r2SCAN+rVV10 run on W(110) (clean surface), reaction Hf(NMe2)4 → C8H23HfN4* + H* (by C-H scission; Hf(NMe2)4 = tetrakis(dimethylamido)hafnium) at a full inhibitor layer of (3-aminopropyl)triethoxysilane (bound by APTES → SiC7H18NO2* + C2H5O*; 1.3 per nm²), 1.48 nm² cell (remark: the reference layer relaxed to a lower form) finished: reacting C–H bond distance at the saddle point = 1.73 Å, reacting H–W bond distance at the saddle point = 1.94 Å, reacting C–W bond distance at the saddle point = 2.75 Å
r2SCAN+rVV10 run on bare Cu(111), reaction Ir(MeCp)(chd) → C12H14Ir* + H* (by C-H scission; Ir(MeCp)(chd) = (1,3-cyclohexadiene)(methylcyclopentadienyl)iridium) at a full inhibitor layer of aniline (bound by aniline → C6H6N* + ½ H2; 5.4 per nm²), less one molecule per cell,, 1.48 nm² cell finished: reacting C–H bond distance at the saddle point = 1.79 Å, reacting H–Cu bond distance at the saddle point = 1.85 Å, reacting C–Cu bond distance at the saddle point = 2.92 Å
r2SCAN+rVV10 run on Ru(0001) (clean surface), reaction Ru(EtCp)(dmpd) → C14H19Ru* + H* (by C-H scission; Ru(EtCp)(dmpd) = (2,4-dimethylpentadienyl)(ethylcyclopentadienyl)ruthenium) at a full inhibitor layer of ethanol (bound by EtOH → C2H5O* + ½ H2; 5.7 per nm²), 1.57 nm² cell (remark: an unconfirmed saddle; the inhibitors move aside, over an unknown barrier) finished: reacting C–H bond distance at the saddle point = 1.69 Å, reacting H–Ru bond distance at the saddle point = 1.69 Å, reacting C–Ru bond distance at the saddle point = 2.37 Å
r2SCAN+rVV10 run on Pt(111) (clean surface), reaction Ru(tmm)(CO)3 → C7H5O3Ru* + H* (by C-H scission; Ru(tmm)(CO)3 = tricarbonyl(trimethylenemethane)ruthenium) at a full inhibitor layer of acetic acid (bound by AcOH → C2H3O2* + ½ H2; 7.2 per nm²), less one molecule per cell,, 1.67 nm² cell finished: reacting C–H bond distance at the saddle point = 1.47 Å, reacting H–Pt bond distance at the saddle point = 1.60 Å, reacting C–Pt bond distance at the saddle point = 2.06 Å
r2SCAN+rVV10 run on clean TiN(100), reaction AlHMe2 → C2H6Al* + H* (by C-H scission, on the surface's metal atoms; AlHMe2 = hydridodimethylaluminium) at a full inhibitor layer of aniline (bound by aniline → C6H6N* + ½ H2; 4.5 per nm²), 1.78 nm² cell (remark: an unconfirmed saddle) finished: reacting C–H bond distance at the saddle point = 1.83 Å, reacting H–Ti bond distance at the saddle point = 1.83 Å, reacting C–Ti bond distance at the saddle point = 2.14 Å